Calculated properties

initially bare Si(100), with buckled dimers (p(2×2)), then modified (added HF: 3.4 per nm²), recoil ejection of F from the surface, kick along the outward normal to the F atom, which has 1 F-Si bond to the surface and is outermost, 1.18 nm² cell at 0 K | HSE06 on r²SCAN geometries (remark: the same calculation in r2SCAN missed its lab check on differences between elements' cohesive energies) | E_removal (neutral F to infinite separation, unrelaxed): 5.70 eV
OH-terminated α-cristobalite SiO2(101) with 4.9 single Si-OH groups per nm², band of the Si-O stretch of O bonded to Hf and Si (mixed with the Hf-O stretch of O bonded to Hf and Si; motion of the slab's own bonds; one mode per cell) at the reacting site after the step O-HfCl3* + H2S → O-HfCl2(SH)* + HCl (earlier: HfCl4 binds at O-H and loses Cl as HCl), 1.6 nm² per periodic cell | GGA-PBEsol (remark: not checked against measurements; the product may have lower forms; rough, from few k-points) | integrated IR absorption intensity per cell, summed over both in-plane polarisations: 200 km/mol
amorphous InGaZnO4 with a low mass density of 5.53 g cm⁻³, O atom (bonded to 2 In and 2 Ga; 3.97 Å from the defect) at interstitial H (charge +1; as a hydroxyl; nearest metals Ga at 2.3 Å, In at 2.8 Å, In at 2.9 Å, In at 3.2 Å and In at 3.3 Å) | LAK on r²SCAN geometries (remark: such values missed their lab check; a learned potential made the glass) | ¹⁷O NMR quadrupolar coupling parameter C_Q: 3.72 MHz
bare Mo(110), reaction Ru(EtCp)2 → Ru(EtCp)* + EtCp* (Ru(EtCp)2 = bis(ethylcyclopentadienyl)ruthenium) at a full inhibitor layer of butanethiol (bound by BuSH → C4H9S* + ½ H2; 5.9 per nm²), less one molecule per cell,, 1.54 nm² cell | rev-vdW-DF2//r²SCAN+rVV10 (remark: not checked against measurements; from a constrained structure, not a true saddle; the inhibitors move aside, over an unknown barrier; the top may be a constrained point on the way into the layer) | TS energy relative to separated reactants: 2.87 eV | ΔETS, inhibited minus uninhibited surface, each at its best site: 5.03 eV
zincite (ZnO), Pd-on-Zn substitution (Pd_Zn), spin-polarized, total moment 2 μB at charge state +2 and 3 μB at charge state +1 | r²SCAN (remark: a lower electronic state was found; one charge would lose its carrier to a band; such values missed their lab check) | E(q = +1, Req of q = +2) − E(q = +1, Req of q = +1): 1.41 eV
Al(CH3)Cl2* on Al/Co-terminated CoAl(110) | r²SCAN+rVV10//rev-vdW-DF2 (remark: the same calculation in rev-vdW-DF2 missed its lab check; some starts fell apart, so it may be short-lived; the slab's lower magnetic state isn't used) | Ead (negative = bound): -1.90 eV | E_f (vs. Al(s), CH4(g), HCl(g), H2(g)): -3.44 eV
CH3/IrSi(011), Si-terminated (axes b < a < c), slab cell with a surface area of 1.57 nm² | rev-vdW-DF2 | surface work function at 6.4 adsorbates/nm²: 4.43 eV | layer-averaged Bader charge of the adsorbates at a surface density of 6.4 nm⁻²: -0.54 e | surface work function at 7.6 adsorbates/nm²: 4.38 eV | layer-averaged Bader charge of the adsorbates at a surface density of 7.6 nm⁻²: -0.48 e | surface work function at 8.9 adsorbates/nm²: 4.30 eV | layer-averaged Bader charge of the adsorbates at a surface density of 8.9 nm⁻²: -0.44 e
bare Cu(111) surface, C atom (bonded to 3 H and C) of intact adsorbed EtSH, adsorption density 1.14 nm⁻² | RPBE ΔSCF on r²SCAN+rVV10 geometries (remark: its lab check passed, but had no case like this; the hole is probably overscreened in this small cell) | BE(C 1s) relative to the Fermi edge with single-line experimental calibration: 285.15 eV
wurtzite-type Al0.75Sc0.25N with indium substituted on 8.33% of the cation sites, zero external stress, random alloy modelled by one Al32Sc12In4N48 SQS | r²SCAN (remark: not checked against measurements) | lattice constant a: 3.254 angstrom | lattice parameter c: 5.090 angstrom
polar orthorhombic (Pca21) ZrO2 with Mg on 3.12% of the cation sites and compensating vacancies on 1.56% of the O sites, stress-free, one quasi-random Zr31MgO63 cell, single domain, axis 1 the long one and 3 along the polarization as counted from fluorite | r²SCAN (remark: not checked against measurements) | e33: -1.31 C m⁻² | e31: -1.79 C m⁻² | e32: -1.84 C m⁻² | e15: -0.29 C m⁻² | e24: 0.70 C m⁻²
AlCl2I* -> AlClI* + Cl* on γ-TiAl(110) with Al termination | harmonic transition-state theory on r²SCAN+rVV10//rev-vdW-DF2 (remark: the same calculation in rev-vdW-DF2 missed its lab check on barriers; the slab's lower magnetic state isn't used) | decadic logarithm of the forward rate coefficient in s⁻¹ at 200 °C: 10.4 | decadic logarithm of the forward rate coefficient in s⁻¹ at 300 °C: 10.8 | decadic logarithm of the forward rate coefficient in s⁻¹ at 400 °C: 11.1 | log10(k_rev/s⁻¹) at 300 °C, per site at unit coverages: 11.7 | log10 of the fraction of gas-phase collisions with the surface that lead to reaction at 300 °C: 0.0
gaseous CF3OO⁺, triplet, in loosely held pieces, cation of: trifluoromethylperoxyl radical | ωB97X-D3(BJ) | vibrational zero-point energy: 0.532 eV | lowest normal-mode frequency (harmonic): 47 cm⁻¹ | ω_max (harmonic): 1717 cm⁻¹
Ru [No. 194], freestanding 0.23-nm-thick (10-10)-oriented thin film, 2 atomic planes, top and bottom Ru-terminated and truncated 0.78 Å above the next plane, [0001] transport at 300 K | RPBE on rescaled r²SCAN geometries (remark: not checked against measurements; the relaxation wasn't fully converged) | ballistic conductance per width G/W at -0.2 eV relative to the Fermi level: 5.62 G₀/nm | ballistic conductance per width G/W at -0.1 eV relative to the Fermi level: 5.91 G₀/nm | ballistic conductance per width G/W at +0.1 eV relative to the Fermi level: 5.80 G₀/nm | ballistic conductance per width G/W at +0.2 eV relative to the Fermi level: 5.09 G₀/nm
bare TiN(100) surface, reaction [C4H9S]* + MoF6 → F* + [C4H9S]MoF5 at a full inhibitor layer of butanethiol (bound by BuSH → C4H9S* + ½ H2; 5.6 per nm²), less one molecule per cell,, supercell area 1.78 nm², p_gas = 10 Pa | transition-state theory on rev-vdW-DF2//r²SCAN+rVV10 (remark: not checked against measurements; from a constrained structure, not a true saddle; the adsorbed precursor is ionized, so this holds only at about one per cell; the products lie above the transition state; the reference layer relaxed to a lower form; the top may be a constrained point on the way into the layer; with estimated vibrations) | log10 of the net rate per site in s⁻¹ at 250 °C, for this reaction in the absence of competing ones: -5.0 | log10 of the net rate per site in s⁻¹ at 400 °C, for this reaction in the absence of competing ones: 0.7 | log10 of the net rate per site in s⁻¹ at 550 °C, for this reaction in the absence of competing ones: 3.7
bare NiAl(110) surface, Al atom (bonded to H and N, and to 2 Ni of the surface) of intact adsorbed AlH3(NMe3), adsorption density 1.08 nm⁻² | r²SCAN ΔSCF on r²SCAN+rVV10 geometries (remark: not checked against measurements) | core-level Al 2p3/2 binding-energy shift (relative to Al bonded to 3 H and N in gaseous AlH3(NMe3), after adding the adsorbate-free surface's work function): -0.41 eV | initial-state part of the Al 2p3/2 shift (relative to Al bonded to 3 H and N in gaseous AlH3(NMe3), after adding the adsorbate-free surface's work function): 2.44 eV | final-state (screening) part of the Al 2p3/2 shift (relative to Al bonded to 3 H and N in gaseous AlH3(NMe3), after adding the adsorbate-free surface's work function): -2.85 eV
gaseous CoCl(NH2), name: amidochlorocobalt | ωB97M-V//ωB97X-D3(BJ) (remark: a ground state's spin is unsure) | positive-ion energy change on relaxing from the neutral's geometry: -0.14 eV
beta-Ga2O3, Mg-on-Ga substitution (Mg_Ga), charge +1, spin 1, on the Ga site with 6 O at a mean 2.00 Å, about C1 symmetry, nucleus: Ga with 4 O at 1.82 to 1.90 Å, 4.3 Å from the atom with the most spin, mean of 2 alike | r²SCAN on HSE06 geometries (remark: the isotropic part lacks core polarization; in a test radical the isotropic part was over 25% off the all-electron value) | isotropic hyperfine parameter a(⁶⁹Ga): -23.1 MHz | dipolar hyperfine coupling T(⁶⁹Ga) (A∥ = A_iso + 2T): 0.49 MHz
adsorbed CH3NH2 on Al-terminated RuAl(100) | detailed balance with unit sticking on r²SCAN+rVV10//rev-vdW-DF2 (remark: the same calculation in rev-vdW-DF2 missed its lab check on binding energies; the program warned about an electronic state) | lg(k_des/s⁻¹) at T = 200 °C: 4.7 | lg(k_des/s⁻¹) at T = 300 °C: 6.7 | lg(k_des/s⁻¹) at T = 400 °C: 8.1
gas-phase dissociative electron attachment e⁻ + Si(nBu)F3 → Si(nBu)F2 + F⁻ | B2GP-PLYP-D3(BJ)//ωB97X-D3(BJ) (remark: not checked against measurements) | reaction threshold energy from thermochemistry at 0 K: 3.64 eV
polar orthorhombic (Pca21) ZrO2 with Dy on 6.25% of the cation sites and compensating vacancies on 1.56% of the O sites, zero pressure, single Zr30Dy2O63 SQS realization, uniform (no nucleation or domain walls) switching via Pbcm with through-plane O displacement past the cations | LDA (remark: the same calculation in r2SCAN+rVV10 missed its lab check; real films switch at far lower fields) | Ec,int from the path's maximum slope, forward direction: 16.0 MV/cm | intrinsic switching field from the maximum slope of the energy path, backward: 14.7 MV/cm
Sn in place of one Ni atom in the top plane of the ferromagnetic Ni(111) surface | rev-vdW-DF2 (remark: this method missed its lab check on pure metals) | substitution energy (Sn taken from solid α-Sn, Ni returned to ferromagnetic solid Ni): -1.63 eV | segregation energy E_seg with respect to the same type of site at a depth of 4.0 Å (negative if this site is favoured): -1.61 eV
an O vacancy with added 2 H near the interface of amorphous SiO2 on amorphous InGaZnO4, 1.6 Å into the amorphous SiO2 from interface 1 | r²SCAN (remark: one site in one model; shallow levels aren't counted; the passivant doesn't stay bonded at the defect; includes a wider rearrangement of the stack; its depth differs with its charge) | equilibrium charge state for EF = E_VBM of a-InGaZnO4: 4 e | charge state of lowest formation energy at the conduction band minimum of amorphous InGaZnO4: 2 e
Cl/Ge(110), reaction SiCl2(g) + Cl* → SiCl3* (insertion in a surface bond) at a surface Ge atom, in-plane supercell area 1.36 nm² | r²SCAN+rVV10 (remark: includes the strain of a crowded layer) | R(Si-Ge) in the transition-state geometry, new bond: 2.77 angstrom | R(Si-Cl) in the transition-state geometry, new bond: 2.51 angstrom | transition-state interatomic distance of the Ge–Cl bond broken in the reaction: 2.24 angstrom | lower bound on the imaginary frequency of the transition state: 53 cm⁻¹
zinc-blende GeSi, Be-on-Ge substitution (Be_Ge), ordered model, q = -2, n_def = 1×10²⁰ cm⁻³, without phonon-carrier scattering | r²SCAN + T-matrix and Boltzmann transport (remark: this method missed its lab check on dopants that give free carriers; the real, disordered material conducts heat much less well) | 200 K lattice thermal conductivity: 110 W/(m K) | 400 K lattice thermal conductivity: 62.5 W/(m K) | 600 K lattice thermal conductivity: 44.5 W/(m K)
lanthanum- and antimony-doped TiO2 anatase (1 La and 1 Sb in place of titanium in 8 formula units), lowest in energy of the arrangements tried, cell shape and volume relaxed, space group P1, parent anatase cell axes with a ≤ b | GGA-PBEsol (remark: the same calculation in PBEsol on the r2SCAN+rVV10 structure missed its lab check) | aa component of the electronic dielectric tensor: 5.68 | high-frequency dielectric constant along b: 5.55 | ε∞ along c: 5.26
polar orthorhombic (Pca21) HfO2 with Al on 6.25% of the cation sites and compensating vacancies on 1.56% of the O sites, coherently strained (001) film, +1% biaxial, disorder represented by one Hf30Al2O63 quasirandom cell, single ferroelectric domain, 1-axis long, 3-axis parallel to the fluorite-referenced polarization | LDA (remark: not checked against measurements) | effective thin-film piezoelectric coefficient d33,f (substrate-clamped, along the surface normal): -5.28 pm/V
Ni2Zn3Ge [No. 227], relaxed using the r2SCAN functional | r²SCAN+SOC | ρ₀λ product (constant mean free path approximation): 13.2 ×10⁻¹⁶ Ω m²
[Cr(C2H3N3)(H2O)5]³⁺(aq), octahedral, quartet, ligand bound by 1 ring N, protonated at ring N; ligand, in any protonation state: 1,2,4-triazole | ωB97M-V/SMD//B3LYP-D4 with no outer waters | E(HOMO): -10.960 eV | LUMO level (possibly a diffuse orbital): -0.473 eV | solvation energy from a continuum solvent model: -1868.9 kJ/mol | μ about the COM: 15.77 D
dissociation of adsorbed Hf(NH)I2 into adsorbed Hf(NH)I and I on the Hf/N-terminated HfN(100) surface | r²SCAN+rVV10//rev-vdW-DF2 (remark: the same calculation in rev-vdW-DF2 missed its lab check; the program warned about an electronic state) | forward activation barrier from the adsorbed reactant: 0.34 eV
dissociation of adsorbed SiHCH2CHCH2 into adsorbed SiCH2CHCH2 and H on the Co/Si-terminated CoSi2(110) surface | rev-vdW-DF2 (remark: not checked against measurements; the surface itself rearranges) | reaction energy at infinite separation of the adsorbed species: 0.18 eV
dissociation of adsorbed CHCCHCC into adsorbed CCCHCC and H on the Al/Rh-terminated RhAl(110) surface | r²SCAN+rVV10//rev-vdW-DF2 (remark: not checked against measurements) | reaction energy at infinite separation of the adsorbed species: 0.28 eV
interstitial H in amorphous In-Zn oxide (In:Zn = 1:2), charge +1, as a hydroxyl whose O is bonded to Zn at 1.99 Å, Zn at 2.00 Å, Zn at 2.15 Å, with the next O 1.75 Å from H | r²SCAN (remark: a learned potential made the glass; this method's wavenumbers just missed their lab check) | harmonic O–H bond-stretching wavenumber: 3258 cm⁻¹ | O–H distance: 0.987 angstrom | net Bader charge of H: 0.60 e